Computed values

With PET-OMat-S (machine-learned potential), we obtain for a (101)-oriented surface of Ta₂Co (space group I4/mcm, No. 140) (9.7 Å film) a surface energy of 2.61 J/m². Calculations on a (001)-oriented surface of FeB (space group Pnma, No. 62) (7.9 Å film) with DFT (PBEsol) yield a net moment of 0.80 μB per atom. With DFT-LDA, we obtain for Cl on the Se site (next to 2 Sn and 1 Ta) in TaSnS₂Se₂ (space group Pm, No. 6) (1 in 8) a density of states within about 0.4 eV of the Fermi level of 0.306 states/eV per atom. Calculations on Cd2HfZrO6 (space group R3) with r2SCAN meta-GGA yield a theoretical band gap of 2.85 eV. With PW91, we obtain for a (001)-oriented film of LaSe (about 9 Å thick, with Gd for the outermost La) a net moment of 2.27 μB per atom. With DFT (PBEsol), we obtain for CaTiO₂Te (space group P3m1, No. 156) a theoretical band gap of 0.00 eV. Calculations on a (10-10)-oriented surface of wurtzite ZnSe (3.5 Å film) with DFT (PBE) yield an electron affinity of 3.53 eV. In experiments on ZnSe (cubic, F-43m), the electron affinity is 4.09 eV. Calculations on a (11-20)-oriented surface of ordered ZnSe₀.₅Te₀.₅ (space group P3m1, No. 156) (4.1 Å film) with DFT (PBEsol) yield a mean distance to the nearest neighbour of 2.418 Å, a distance between the film's outermost nuclei of 2.770 Å and a shortest distance between two atoms of 2.366 Å. Calculations on the (11-20) surface of MnCoS2 (space group R-3m) (3.4 Å film) with DFT (PBEsol) (remark: doubtful) yield a work function of 4.68 eV. Calculations on the (001) surface of TaNb2C3 (space group I4/mmm) (13.4 Å film) with SCAN (remark: doubtful: it includes the strain energy of another functional's geometry) yield a surface energy of 1.56 J/m². With DFT (PBEsol), we obtain for W₂TeMoO₁₂ (space group Pmmm, No. 47) a density of 5.944 g/cm³, a mean distance to the nearest neighbour of 1.895 Å, a lattice constant a of 3.798 Å, a lattice constant b of 7.588 Å, a lattice constant c of 7.593 Å and a mean distance from W to its 6 nearest neighbours of 1.899 Å. Calculations on ilmenite-type LiTaO₃ with DFT (PBEsol) yield a shear modulus (Hill average) of 38.00 GPa, a Young's modulus (Hill average) of 99.95 GPa, an elastic constant C11 of 230.8 GPa, an elastic constant C12 of 113.1 GPa, an elastic constant C13 of 20.15 GPa and an elastic constant C33 of 122.0 GPa. Measurements on LiTaO3 (R3c) find a Young's modulus of 200 GPa (approximate value). Measurements on LiTaO3 (trigonal, R3c) find a shear modulus of 92.02 GPa (298 K, Hill average of single-crystal elastic constants).